* bare Al(111) surface, ordered monolayer of the phosphonic acid C8H19O3P (R-PO(OH)2 → RPO3* + H2, R = octyl), surface density 3.63 molecules per nm², 1 in each cell: rev-vdW-DF2 (remark: not checked against measurements) work function of the uncoated surface 4.27 eV